DFT results

1. orthorhombic RhSi (Pnma), vacancy-mediated iron diffusion, on Rh's site, paired with a vacancy of Rh, axes b < a < c, rich limits set by the pure elements or spontaneous vacancies, ignoring other compounds: PBEsol on r2SCAN geometries (remark: the same calculation in r2SCAN missed its lab check; an upper bound; diffusion in real samples may be far faster) Ea for diffusion, equilibrium cv, Rh-rich 5.55 eV, Ea for diffusion, equilibrium cv, Si-rich 3.78 eV